Task: estimate the HSEsol+SOC result for La2Au3Al4Ge (P-4m2).
Answer: calculated band gap 0.00 eV

Task: estimate the r2SCAN meta-GGA result for trigonal WNbSe$_2$Te$_2$ (P3m1) (+1% biaxial strain in the (0001) plane, other dimensions held).
Answer: calculated band gap 0.00 eV

Q: What does mBJ give for rhombohedral ordered Mg$_{0.5}$Hg$_{0.5}$S$_{0.25}$Se$_{0.75}$ (R3m) (+1.5% uniaxial strain along [1-100])?
A: The calculated band gap is 0.93 eV.

Task: estimate the DFT (PBEsol) result for tetragonal Ca$_4$SbS$_2$Cl (I4/mmm).
Answer: calculated band gap 1.06 eV

Task: estimate the DFT (PBEsol) result for tetragonal PbAlZn$_4$Y$_4$ (P4/m) (-1.6% biaxial strain in the (100) plane).
Answer: calculated band gap 0.00 eV

Q: What does HSE06 hybrid DFT give for hexagonal PdCsBr$_3$ (P6$_3$/mmc)?
A: The calculated band gap is 0.00 eV.

Q: What does DFT (PBEsol) give for trigonal Ge$_3$Si$_2$C (P3m1) (at 4 GPa)?
A: The calculated band gap is 0.00 eV.

Task: estimate the HSE06 hybrid DFT result for B1 ZnS.
Answer: calculated band gap 0.72 eV
When ZnS (phase not stated) is measured, the band gap is 3.66 eV (300 K).